Computed values

r2SCAN run on RuTiSr₂O₆ (P4/mmm, No. 123) finished: ε″ (interband, 3 eV) = 3.3, ε″ (interband, 5 eV) = 6.8
r2SCAN+rVV10 run on La3SiSb (Cmmm) finished: real part of the relative permittivity at 633 nm = 6.2, imaginary part of the dielectric function at 633 nm = 18
r2SCAN run on InAu₆Li (P6̄m2, No. 187) finished: lithium electric field gradient (Vzz) = -0.04 ×10²¹ V/m², indium electric field gradient (Vzz) = 0.79 ×10²¹ V/m², indium electric field gradient (EFG) asymmetry parameter = 0.00, In quadrupolar coupling constant CQ (absolute value) = 14.8 MHz, highest pure quadrupole resonance frequency of indium = 2.46 MHz
r2SCAN run on CdCu₂O₄ (I4₁/amd, No. 141) finished: splitting of the top two valence bands = 0.00 eV